Simulation summary

Compound & Symmetry & Case & Method & Remark & Result \\
\hline
HfSn$_{3}$S$_{7}$Se & R3m & -2.4% isotropic strain within the (0001) plane & MACE-MPA-0 (machine-learned potential) & - & atomic volume 23.6 Å^3/atom \\
tantalum disulphide (TaS$_{2}$) & R3m & P = 6 GPa & optB88-vdW & - & electronic density of states near the Fermi level (within about 0.2 eV) 0.786 states/eV per atom; average band velocity magnitude at E$_{F}$ 2.746 10⁵ m/s \\
PtCu5In4 & P3m1 & - & GAM & doubtful: it includes the strain energy of another functional's geometry & ΔE$_{f}$ 0.24 eV atom⁻¹ \\
Zr$_{2}$N$_{2}$Te & P$\bar{3}$m1 & - & PET-OMAD-S (machine-learned potential) & - & lowest zone-centre optic mode frequency (negative when imaginary) 102.0 cm⁻¹ \\
CrCoCuSn & P4/nmm & - & MS1 & - & calculated electronic band gap 0.00 eV \\
ScHfTaO6 & P-31c & -2.25% biaxial strain in the (0001) plane & PET-OMat-S (machine-learned potential) & - & elastic strain energy 15.01 meV per atom; avg. in-plane stress (+ = tension) -8.754 GPa \\
BaAg$_{2}$TlSe$_{4}$ & I$\bar{4}$2m & - & PET-OMAD-S (machine-learned potential) & - & lowest zone-centre optic mode frequency (negative when imaginary) 22.08 cm⁻¹ \\
Ca$_{5}$Pb$_{4}$Al & P4/mmm & P = 2 GPa & DFT (LDA) & - & atomic volume 25.6 Å^3/atom \\
Ta$_{3}$W$_{2}$Mo$_{3}$ & Immm & - & LDA (VWN) & - & electronic density of states near the Fermi level (within about 0.2 eV) 0.466 states/eV per atom \\
TiAg$_{8}$ & I4/mmm & - & r2SCAN-L & - & electronic density of states near the Fermi level (within about 0.2 eV) 0.570 states/eV per atom; spin polarization near E$_{F}$ 27.16 %; largest single-site spin moment (m$_{max}$) 1.224 Bohr magnetons \\
Nb$_{4}$AlN$_{3}$ & P6$_{3}$/mmc & - & DFT-r2SCAN & - & ΔE$_{f}$ -0.98 eV atom⁻¹ \\
RhRu7 & Fm-3m & - & PBEsol+DMFT & - & largest long-lived d-shell local moment in the paramagnetic state 0.153 Bohr magnetons; largest instantaneous d-electron local moment 1.603 Bohr magnetons; quasiparticle mass enhancement 1.220 \\